compound, space group, theory, net magnetic moment μ [Bohr magnetons per atom]
BaLu2ZnO5, Immm, r2SCANh, 0.00